O interstitial near the amorphous HfO₂/amorphous In₂O₃ interface (distance to interface 1 = 1.4 Å, in a-In₂O₃, local coordination 2 In + 1 O at q = +2, 4 In at q = -2) was studied in HISS (remark: one site in one model; a metastable level in HSE06; the glass itself may hold the carrier; includes a wider rearrangement of the stack; the defect moves or rebonds away from this site; not converged with the cell's size; its depth differs with its charge; the same calculation in HSE06 missed its lab check), where its thermodynamic charge-state transition energy (+2/+1) measured from the valence band top of amorphous In₂O₃ equals 2.47 eV.